First-principles data

When wurtzite MgSe is calculated with HSE06, the calculated E_g (direct) is 3.615 eV. Experimentally, MgSe (zinc blende, F-43m) has a band gap of 4.05 eV (300 K).
When MgGa2GeN4 (space group I-42m) (on the lattice of MgAl2GeN4) is calculated with DD-PBE0, the calculated E_g (direct) is 3.984 eV.
We ran HISS on MgLa₂TiO₆ (space group C2/m) (-1.2% uniaxial strain along [001]) and found that its calculated E_g (direct) is 5.808 eV.
When ordered Cs₀.₅Rb₀.₅NaSe (space group P4mm) is calculated with HSE06, the calculated E_g (direct) is 3.001 eV.